Calculated properties

amorphous Al2O3 film surface with an areal OH density of 7.2/nm², reaction [C4H10O3P]* + Mo(cht)(CO)3 → [C4H10O3P]Mo(cht)(CO)2* + CO (Mo(cht)(CO)3 = tricarbonyl(cycloheptatriene)molybdenum) at a full inhibitor layer of butylphosphonic acid (bound by BuPO3H2 + OH* → PC4H10O3* + H2O; 5.4 per nm²), less one molecule per cell,, 1.11 nm² supercell by r²SCAN+rVV10 (remark: an unconfirmed saddle; one patch of a glass that a learned potential made; the reference layer relaxed to a lower form; the slab has a lower form) => d_TS(Mo–O), reacting atoms 2.58 Å, d_TS(Mo–C), reacting atoms 2.74 Å